DFT results

formula; space group; case; method; remark; surface energy σ [J/m^2]
cubic ZnHf(210) slab; #221; -; GGA-PBEsol; -; 2.14
TiMoSb; I4/mmm; (001) surface; r²SCAN; -; 0.70
VFeRuAl; P4/nmm; (110) surface; r²SCAN; -; 2.46
Pd8Cu7In3; Cmmm; (221) surface; r2SCAN+rVV10; -; 1.78
tetragonal PdRe3Ti4(312) slab; #123; -; r²SCAN; -; 2.98
rhombohedral Zr2Sr4GeSiO12(10-17) slab; #148; -; r²SCAN; -; 1.22
NbSe; I41md; (001) surface; r2SCAN+rVV10; -; 1.19
hexagonal Ni12Y2P7(0001) slab; #174; NSP calculation; r2SCAN+rVV10; -; 1.88
CuZr2N3; P63/mmc; (21-30) surface; r²SCAN; -; 1.62
hexagonal AlW3Hf2(10-13) slab; #194; -; r²SCAN; -; 2.72
tetragonal Zn2PtTa5(201) slab; #115; -; r²SCAN; -; 2.39
Mg2RuO4; P4122; (001) surface; r²SCAN; may be polar; 1.49
SnO2; P21/c; (011) surface; r2SCAN+rVV10; -; 1.64
cubic Ni7Si(331) slab; #225; -; r²SCAN; -; 2.39
monoclinic Al7Pt4Y3(20-3) slab; #12; -; r²SCAN; -; 1.46
orthorhombic Mo3Fe2O12(100) slab; -; -; r²SCAN; -; 0.29
rhombohedral V2Pb2SrO8(10-11) slab; #166; -; r²SCAN; perhaps lowered by a distortion; 0.45
Ta3Co3GaSiAs; P212121; (101) surface, no spin; r²SCAN; -; 2.51
tetragonal TiSi2O6(210) slab; #96; -; r²SCAN; -; 1.49
trigonal Al2BeThYSi3(01-13) slab; #156; -; r²SCAN; -; 1.10
Na2CuSbS4; I-4; (100) surface; r²SCAN; -; 0.27
monoclinic TaMgLaSrO6(001) slab; #7; -; r²SCAN; may be polar; 1.51
hexagonal VTi2N3(10-11) slab; #194; -; r²SCAN; -; 2.06
orthorhombic Ga2PtNa(001) slab; #62; -; r2SCAN+rVV10; -; 0.91